Relaxed structures from a DFT study of Ni on Ge's site at the Lomer edge dislocation in Ge (Fd-3m)

They can include metastable forms and reference structures, such as a clean host or a free molecule. Learned potentials proposed many of the starting structures, and made any amorphous part.

The defect in the dipole's cell (Ge559Ni), relaxed in r2SCAN:
560
Lattice="19.962 -20.1924 -2.0262 19.9653 20.1924 1.9898 0 0 16.0607" pbc="T T T"
Ge 20.042 -18.037 -0.017
Ge 18.164 -16.551 -0.017
Ge 22.148 -16.592 -0.021
Ge 20.483 -12.273 -0.02
Ge 24.497 -12.271 -0.024
Ge 16.584 -12.209 -0.011
Ge 12.638 -12.106 -0.023
Ge 10.644 -10.763 -0.009
Ge 14.647 -10.781 -0.022
Ge 18.556 -10.791 -0.015
Ge 22.494 -10.822 -0.024
Ge 26.567 -10.847 -0.026
Ge 8.648 -6.776 -0.012
Ge 12.641 -6.775 -0.015
Ge 16.513 -6.614 -0.019
Ge 20.393 -6.491 -0.02
Ge 24.427 -6.447 -0.026
Ge 28.559 -6.301 -0.028
Ge 32.659 -6.302 -0.031
Ge 10.643 -5.476 -0.012
Ge 6.784 -5.267 -0.01
Ge 14.504 -5.267 -0.014
Ge 18.35 -5.062 -0.02
Ge 22.333 -5.032 -0.022
Ge 26.4 -4.949 -0.028
Ge 34.816 -4.95 -0.034
Ge 30.608 -4.765 -0.03
Ge 9.398 -1.31 -0.01
Ge 11.891 -1.311 -0.011
Ge 5.632 -0.821 -0.005
Ge 15.655 -0.82 -0.017
Ge 1.599 -0.745 -0.004
Ge 19.69 -0.745 -0.019
Ge 23.734 -0.685 -0.025
Ge 37.484 -0.685 -0.038
Ge 27.843 -0.51 -0.036
Ge 33.377 -0.514 -0.039
Ge 19.684 -19.446 1.99
Ge 22.332 -15.157 1.987
Ge 18.352 -15.132 1.991
Ge 20.391 -13.699 1.988
Ge 24.422 -13.738 1.984
Ge 16.516 -13.58 1.995
Ge 10.644 -9.425 1.998
Ge 14.655 -9.431 1.985
Ge 18.558 -9.397 1.992
Ge 22.497 -9.368 1.984
Ge 26.569 -9.342 1.981
Ge 30.608 -9.333 1.978
Ge 8.631 -8.103 1.998
Ge 12.656 -8.102 1.994
Ge 16.581 -7.984 1.988
Ge 20.486 -7.918 1.988
Ge 24.499 -7.917 1.981
Ge 28.582 -7.824 1.978
Ge 10.644 -4.175 1.996
Ge 6.87 -3.905 1.997
Ge 14.42 -3.905 1.994
Ge 18.169 -3.644 1.989
Ge 22.157 -3.596 1.984
Ge 26.275 -3.48 1.974
Ge 34.944 -3.482 1.97
Ge 30.61 -3.228 1.977
Ge 8.873 -2.599 1.997
Ge 12.416 -2.601 1.997
Ge 5.192 -2.22 2.002
Ge 16.097 -2.219 1.991
Ge 20.047 -2.156 1.989
Ge 24.072 -2.105 1.983
Ge 37.144 -2.105 1.97
Ge 32.972 -1.951 1.968
Ge 28.247 -1.948 1.972
Ge 8.273 1.971 2.001
Ge 13.017 1.971 1.995
Ge 4.102 2.112 2.005
Ge 17.188 2.113 1.991
Ge 21.211 2.155 1.988
Ge 25.165 2.223 1.989
Ge 36.054 2.223 1.978
Ge 28.84 2.6 2.001
Ge 32.38 2.596 2.005
Ge 10.644 3.24 1.998
Ge 6.3 3.496 2.001
Ge 14.988 3.495 1.995
Ge 19.104 3.601 1.99
Ge 23.088 3.64 1.989
Ge 26.84 3.909 1.982
Ge 34.378 3.909 1.979
Ge 8.619 7.828 1.999
Ge 12.673 7.828 1.996
Ge 16.758 7.92 1.992
Ge 20.773 7.919 1.987
Ge 24.671 7.983 1.985
Ge 28.622 8.079 1.964
Ge 10.645 9.336 1.997
Ge 14.686 9.344 1.994
Ge 18.76 9.369 1.99
Ge 22.699 9.402 1.986
Ge 26.61 9.406 1.971
Ge 24.741 13.579 1.977
Ge 16.828 13.744 1.993
Ge 20.861 13.702 1.988
Ge 22.902 15.131 1.984
Ge 18.92 15.161 1.989
Ge 30.61 4.172 2.105
Ge 20.046 -18.036 3.997
Ge 18.169 -16.551 3.997
Ge 22.151 -16.591 3.994
Ge 20.488 -12.27 3.997
Ge 24.499 -12.27 3.992
Ge 16.586 -12.209 4.002
Ge 12.666 -12.071 4.004
Ge 10.643 -10.761 4.005
Ge 14.667 -10.755 4.003
Ge 18.559 -10.791 4
Ge 22.498 -10.819 3.993
Ge 26.568 -10.846 3.989
Ge 8.646 -6.773 4.007
Ge 12.642 -6.772 4.003
Ge 16.511 -6.618 4.002
Ge 20.393 -6.49 3.994
Ge 24.427 -6.448 3.987
Ge 28.557 -6.305 3.986
Ge 32.66 -6.305 3.983
Ge 10.643 -5.476 4.005
Ge 6.783 -5.265 4.006
Ge 14.506 -5.265 4.003
Ge 18.349 -5.063 3.999
Ge 22.334 -5.031 3.993
Ge 26.4 -4.951 3.983
Ge 34.816 -4.952 3.978
Ge 30.608 -4.772 3.982
Ge 9.399 -1.312 4.005
Ge 11.891 -1.313 4.005
Ge 5.636 -0.823 4.011
Ge 15.652 -0.822 4
Ge 1.606 -0.749 4.013
Ge 19.684 -0.749 3.998
Ge 23.726 -0.693 3.995
Ge 37.493 -0.692 3.981
Ge 27.825 -0.563 3.995
Ge 33.394 -0.563 3.991
Ge 7.865 0.554 4.009
Ge 13.424 0.555 4.002
Ge 3.761 0.693 4.013
Ge 17.528 0.694 3.998
Ge 21.568 0.746 3.996
Ge 25.602 0.822 3.994
Ge 35.617 0.823 3.984
Ge 29.36 1.295 3.996
Ge 31.858 1.294 3.999
Ge 10.646 4.776 4.005
Ge 6.434 4.958 4.009
Ge 14.857 4.958 4.002
Ge 18.922 5.036 3.997
Ge 22.902 5.059 3.995
Ge 26.748 5.269 3.99
Ge 34.471 5.269 3.987
Ge 8.592 6.309 4.007
Ge 12.697 6.309 4.004
Ge 16.829 6.454 4.001
Ge 20.862 6.494 3.997
Ge 24.737 6.612 3.992
Ge 28.607 6.783 3.993
Ge 32.612 6.785 3.992
Ge 18.758 10.823 3.998
Ge 22.696 10.796 3.992
Ge 26.601 10.758 3.979
Ge 14.686 10.85 4.001
Ge 24.674 12.206 3.983
Ge 16.755 12.274 3.999
Ge 20.767 12.274 3.995
Ge 12.672 12.368 4.002
Ge 23.085 16.549 3.993
Ge 19.098 16.597 3.996
Ge 21.206 18.037 3.994
Ge 30.611 5.504 4.051
Ge 19.683 -19.446 6.004
Ge 22.331 -15.157 6.003
Ge 18.352 -15.132 6.005
Ge 20.391 -13.699 6.003
Ge 24.422 -13.738 5.999
Ge 16.515 -13.581 6.008
Ge 10.644 -9.424 6.012
Ge 14.653 -9.432 6.021
Ge 18.558 -9.396 6.007
Ge 22.498 -9.365 6.001
Ge 26.569 -9.341 5.998
Ge 30.608 -9.332 5.995
Ge 8.631 -8.102 6.016
Ge 12.656 -8.101 6.012
Ge 16.58 -7.985 6.017
Ge 20.487 -7.916 6.004
Ge 24.501 -7.913 5.999
Ge 28.582 -7.823 5.996
Ge 10.644 -4.176 6.014
Ge 6.871 -3.905 6.016
Ge 14.419 -3.905 6.012
Ge 18.168 -3.645 6.006
Ge 22.153 -3.6 6.002
Ge 26.264 -3.499 5.997
Ge 34.954 -3.5 5.992
Ge 30.61 -3.244 5.995
Ge 8.873 -2.6 6.013
Ge 12.416 -2.602 6.013
Ge 5.193 -2.221 6.019
Ge 16.096 -2.22 6.008
Ge 20.045 -2.158 6.005
Ge 24.068 -2.112 6.002
Ge 37.149 -2.111 5.988
Ge 28.236 -1.983 5.997
Ge 32.981 -1.984 5.993
Ge 8.274 1.971 6.016
Ge 13.016 1.971 6.009
Ge 4.104 2.112 6.02
Ge 17.186 2.113 6.006
Ge 21.207 2.156 6.003
Ge 25.159 2.221 6
Ge 36.06 2.222 5.99
Ge 28.832 2.596 5.993
Ge 32.385 2.594 5.996
Ge 10.644 3.24 6.013
Ge 6.302 3.496 6.016
Ge 14.986 3.496 6.01
Ge 19.101 3.602 6.006
Ge 23.084 3.641 6.002
Ge 26.834 3.907 5.996
Ge 34.383 3.907 5.993
Ge 30.609 4.161 5.995
Ge 8.62 7.829 6.014
Ge 12.672 7.829 6.012
Ge 16.755 7.922 6.008
Ge 20.766 7.923 6.004
Ge 24.666 7.984 5.998
Ge 28.588 8.12 5.995
Ge 10.645 9.337 6.013
Ge 14.684 9.346 6.01
Ge 18.755 9.373 6.007
Ge 22.694 9.403 6.001
Ge 26.585 9.436 5.997
Ge 24.743 13.576 5.996
Ge 16.829 13.743 6.006
Ge 20.86 13.703 6.003
Ge 22.904 15.129 6
Ge 18.919 15.162 6.003
Ge 30.609 5.504 7.941
Ge 20.042 -18.036 8.011
Ge 18.164 -16.552 8.011
Ge 22.147 -16.592 8.009
Ge 20.482 -12.272 8.013
Ge 24.496 -12.271 8.008
Ge 16.582 -12.209 8.014
Ge 12.633 -12.112 8.035
Ge 10.643 -10.762 8.018
Ge 14.643 -10.785 8.029
Ge 18.555 -10.791 8.014
Ge 22.494 -10.821 8.009
Ge 26.566 -10.847 8.006
Ge 8.647 -6.775 8.026
Ge 12.64 -6.774 8.023
Ge 16.513 -6.614 8.023
Ge 20.393 -6.49 8.013
Ge 24.427 -6.448 8.01
Ge 28.558 -6.304 8.006
Ge 32.66 -6.304 8.003
Ge 10.643 -5.476 8.022
Ge 6.784 -5.266 8.024
Ge 14.504 -5.266 8.02
Ge 18.35 -5.061 8.017
Ge 22.334 -5.031 8.012
Ge 26.4 -4.951 8.011
Ge 34.815 -4.95 8.006
Ge 30.608 -4.771 8.007
Ge 9.398 -1.311 8.021
Ge 11.891 -1.312 8.02
Ge 5.636 -0.822 8.026
Ge 15.652 -0.822 8.015
Ge 1.605 -0.749 8.028
Ge 19.684 -0.748 8.013
Ge 23.726 -0.693 8.009
Ge 37.492 -0.692 7.995
Ge 27.825 -0.564 7.999
Ge 33.394 -0.562 7.995
Ge 7.864 0.555 8.024
Ge 13.424 0.555 8.017
Ge 3.76 0.694 8.028
Ge 17.528 0.695 8.013
Ge 21.568 0.747 8.009
Ge 25.602 0.822 8.006
Ge 35.617 0.823 7.995
Ge 29.359 1.294 7.99
Ge 31.858 1.295 7.993
Ge 10.645 4.777 8.021
Ge 6.434 4.959 8.024
Ge 14.856 4.958 8.017
Ge 18.922 5.036 8.013
Ge 22.901 5.059 8.009
Ge 26.747 5.269 8.003
Ge 34.469 5.268 8
Ge 8.592 6.309 8.022
Ge 12.697 6.309 8.02
Ge 16.829 6.454 8.016
Ge 20.862 6.494 8.012
Ge 24.736 6.612 8.005
Ge 28.606 6.783 7.996
Ge 32.611 6.784 7.996
Ge 18.755 10.826 8.016
Ge 22.695 10.798 8.008
Ge 26.598 10.762 8.014
Ge 14.685 10.852 8.018
Ge 24.671 12.21 8.011
Ge 16.752 12.279 8.018
Ge 20.765 12.277 8.011
Ge 12.671 12.37 8.02
Ge 23.087 16.546 8.01
Ge 19.102 16.593 8.014
Ge 21.209 18.033 8.01
Ge 30.607 4.172 9.886
Ge 19.673 -19.443 10.019
Ge 22.324 -15.159 10.019
Ge 18.339 -15.136 10.021
Ge 20.382 -13.702 10.02
Ge 24.418 -13.74 10.015
Ge 16.512 -13.577 10.02
Ge 10.644 -9.436 10.033
Ge 14.649 -9.443 10.034
Ge 18.555 -9.399 10.023
Ge 22.496 -9.368 10.017
Ge 26.568 -9.341 10.014
Ge 30.608 -9.332 10.011
Ge 8.633 -8.109 10.032
Ge 12.653 -8.108 10.028
Ge 16.575 -7.992 10.028
Ge 20.484 -7.919 10.02
Ge 24.498 -7.918 10.016
Ge 28.582 -7.824 10.013
Ge 10.644 -4.173 10.029
Ge 6.871 -3.904 10.031
Ge 14.42 -3.904 10.028
Ge 18.171 -3.64 10.023
Ge 22.157 -3.596 10.019
Ge 26.275 -3.481 10.02
Ge 34.944 -3.48 10.015
Ge 30.61 -3.227 10.012
Ge 8.872 -2.598 10.029
Ge 12.417 -2.6 10.028
Ge 5.192 -2.219 10.034
Ge 16.097 -2.218 10.023
Ge 20.049 -2.154 10.022
Ge 24.073 -2.105 10.02
Ge 37.144 -2.104 10.006
Ge 28.246 -1.951 10.021
Ge 32.971 -1.948 10.018
Ge 8.273 1.972 10.032
Ge 13.017 1.971 10.025
Ge 4.102 2.112 10.035
Ge 17.188 2.113 10.021
Ge 21.211 2.156 10.017
Ge 25.164 2.223 10.011
Ge 36.054 2.224 10.001
Ge 28.838 2.599 9.984
Ge 32.378 2.598 9.989
Ge 10.644 3.24 10.028
Ge 6.3 3.496 10.031
Ge 14.988 3.496 10.025
Ge 19.104 3.601 10.021
Ge 23.087 3.641 10.017
Ge 26.838 3.909 10.01
Ge 34.376 3.909 10.007
Ge 8.619 7.829 10.03
Ge 12.672 7.829 10.027
Ge 16.757 7.921 10.024
Ge 20.771 7.92 10.02
Ge 24.669 7.984 10.011
Ge 28.616 8.087 10.02
Ge 10.645 9.337 10.029
Ge 14.686 9.346 10.026
Ge 18.758 9.371 10.023
Ge 22.697 9.403 10.014
Ge 26.605 9.411 10.021
Ge 24.741 13.579 10.02
Ge 16.828 13.745 10.029
Ge 20.861 13.703 10.022
Ge 22.902 15.132 10.02
Ge 18.919 15.162 10.023
Ge 19.993 -18.03 12.028
Ge 22.119 -16.592 12.025
Ge 18.097 -16.547 12.028
Ge 20.481 -12.273 12.027
Ge 24.496 -12.271 12.022
Ge 16.58 -12.214 12.032
Ge 12.627 -12.144 12.034
Ge 14.631 -10.802 12.033
Ge 18.552 -10.794 12.03
Ge 22.493 -10.822 12.024
Ge 26.566 -10.847 12.021
Ge 8.648 -6.775 12.037
Ge 12.641 -6.774 12.034
Ge 16.513 -6.614 12.032
Ge 20.392 -6.491 12.026
Ge 24.427 -6.447 12.023
Ge 28.558 -6.301 12.02
Ge 32.659 -6.301 12.017
Ge 10.643 -5.476 12.036
Ge 6.785 -5.267 12.038
Ge 14.504 -5.267 12.034
Ge 18.35 -5.061 12.029
Ge 22.333 -5.032 12.026
Ge 26.4 -4.949 12.023
Ge 34.816 -4.95 12.017
Ge 30.608 -4.765 12.019
Ge 9.399 -1.309 12.036
Ge 11.892 -1.31 12.036
Ge 5.633 -0.82 12.043
Ge 15.656 -0.82 12.031
Ge 1.599 -0.743 12.046
Ge 19.692 -0.744 12.03
Ge 23.735 -0.686 12.028
Ge 37.484 -0.684 12.014
Ge 27.843 -0.514 12.029
Ge 33.376 -0.509 12.026
Ge 7.863 0.555 12.039
Ge 13.426 0.556 12.032
Ge 3.755 0.694 12.043
Ge 17.534 0.695 12.028
Ge 21.579 0.748 12.024
Ge 25.616 0.826 12.018
Ge 35.603 0.829 12.009
Ge 29.373 1.365 12.023
Ge 31.843 1.37 12.031
Ge 10.645 4.777 12.035
Ge 6.431 4.958 12.04
Ge 14.859 4.958 12.033
Ge 18.928 5.034 12.029
Ge 22.911 5.056 12.026
Ge 26.751 5.285 12.011
Ge 30.597 5.26 11.962
Ge 34.462 5.283 12.008
Ge 8.591 6.309 12.038
Ge 12.698 6.308 12.035
Ge 16.833 6.453 12.032
Ge 20.869 6.491 12.029
Ge 24.736 6.616 12.017
Ge 28.671 6.715 12.015
Ge 32.535 6.705 12.021
Ge 26.604 10.748 12.029
Ge 18.758 10.824 12.031
Ge 22.698 10.794 12.024
Ge 14.686 10.851 12.034
Ge 24.678 12.201 12.025
Ge 16.755 12.274 12.034
Ge 20.768 12.274 12.027
Ge 12.671 12.369 12.037
Ge 19.098 16.598 12.032
Ge 23.084 16.552 12.028
Ge 21.205 18.039 12.027
Ge 19.673 -19.444 14.036
Ge 22.326 -15.159 14.032
Ge 18.343 -15.135 14.035
Ge 20.384 -13.702 14.032
Ge 24.419 -13.74 14.028
Ge 16.516 -13.576 14.044
Ge 10.645 -9.436 14.038
Ge 14.65 -9.443 14.031
Ge 18.556 -9.399 14.037
Ge 22.496 -9.368 14.03
Ge 26.569 -9.341 14.028
Ge 30.608 -9.332 14.025
Ge 8.634 -8.109 14.042
Ge 12.653 -8.108 14.039
Ge 16.576 -7.992 14.035
Ge 20.484 -7.919 14.034
Ge 24.499 -7.917 14.029
Ge 28.582 -7.822 14.026
Ge 10.644 -4.174 14.042
Ge 6.871 -3.904 14.044
Ge 14.42 -3.904 14.041
Ge 18.171 -3.641 14.035
Ge 22.156 -3.597 14.032
Ge 26.274 -3.481 14.028
Ge 34.944 -3.481 14.022
Ge 30.61 -3.223 14.025
Ge 8.873 -2.598 14.043
Ge 12.417 -2.6 14.043
Ge 5.191 -2.22 14.048
Ge 16.097 -2.219 14.038
Ge 20.048 -2.156 14.035
Ge 24.071 -2.107 14.032
Ge 37.145 -2.107 14.018
Ge 28.242 -1.946 14.028
Ge 32.976 -1.947 14.022
Ge 8.267 1.972 14.047
Ge 13.023 1.971 14.04
Ge 17.209 2.114 14.036
Ge 21.261 2.161 14.033
Ge 25.271 2.231 14.029
Ge 35.949 2.233 14.021
Ge 29.072 2.783 14.018
Ge 32.146 2.784 14.033
Ge 10.644 3.242 14.043
Ge 6.29 3.496 14.047
Ge 14.998 3.495 14.04
Ge 19.134 3.6 14.036
Ge 23.157 3.643 14.033
Ge 26.949 3.953 14.026
Ge 34.271 3.954 14.024
Ni 30.61 4.443 14.026
Ge 8.619 7.829 14.045
Ge 12.673 7.828 14.042
Ge 16.758 7.921 14.039
Ge 20.773 7.92 14.034
Ge 24.673 7.979 14.029
Ge 28.627 8.048 14.025
Ge 10.645 9.337 14.044
Ge 14.686 9.345 14.041
Ge 18.76 9.37 14.038
Ge 22.701 9.4 14.031
Ge 26.622 9.389 14.028
Ge 30.609 9.412 14.025
Ge 24.742 13.578 14.029
Ge 16.828 13.745 14.041
Ge 20.861 13.702 14.035
Ge 22.903 15.13 14.032
Ge 18.92 15.161 14.037
Ge 4.082 2.114 14.051
Ge 13.425 0.555 16.048
Ge 17.533 0.695 16.044
Ge 21.578 0.748 16.042
Ge 25.616 0.828 16.042
Ge 35.603 0.827 16.031
Ge 29.375 1.37 16.02
Ge 31.845 1.365 16.026
Ge 14.86 4.957 16.047
Ge 18.93 5.034 16.042
Ge 22.916 5.055 16.039
Ge 26.757 5.283 16.042
Ge 34.467 5.285 16.039
Ge 12.699 6.308 16.049
Ge 16.834 6.452 16.045
Ge 20.872 6.489 16.04
Ge 24.741 6.615 16.04
Ge 28.683 6.704 16.028
Ge 32.546 6.714 16.033
Ge 26.605 10.748 16.027
Ge 18.758 10.824 16.045
Ge 22.698 10.794 16.038
Ge 14.686 10.851 16.048
Ge 24.679 12.201 16.033
Ge 16.755 12.275 16.047
Ge 20.768 12.274 16.041
Ge 12.671 12.37 16.05
Ge 19.099 16.596 16.044
Ge 23.084 16.551 16.039
Ge 21.205 18.037 16.04
Ge 7.862 0.555 16.055
Ge 3.755 0.694 16.058
Ge 10.646 4.777 16.052
Ge 6.431 4.958 16.054
Ge 30.622 5.259 16.09
Ge 8.591 6.308 16.052
